Computed values

HSE06 on r²SCAN geometries run on amorphous phase of In-Ga-Zn-O with 5:1:6 cation stoichiometry, O atom (bonded to 2 In and 2 Zn; 2.84 Å from the defect) at an O vacancy (charge +2; the missing O was bonded to 2 In and 1 Ga; nearest metals In at 2.2 Å, Ga at 2.5 Å, Zn at 3.2 Å, Zn at 3.3 Å and In at 3.3 Å) (remark: such values missed their lab check; a learned potential made the glass; includes a lasting rearrangement of the glass) finished: ¹⁷O quadrupolar coupling constant C_Q = 3.12 MHz